Computed values

A surface Hf atom (bonded to 6 O, and to O of the adsorbate; 1.3 Å below the adsorbate-free surface's top heavy atom) beside the adsorbed product of the step MoO2Cl2 → MoO2Cl* + Cl* on bare monoclinic-phase HfO2 (-111) substrate (adsorbate coverage of 0.76 per nm²) was studied in PBEsol ΔSCF on r²SCAN+rVV10 geometries (remark: its lab check passed, but had no case like this; the product may have lower forms; less sure for a transition metal in a compound), where its Hf 4f7/2 chemical shift referenced to the substrate's own Hf 4f7/2 line equals 0.21 eV.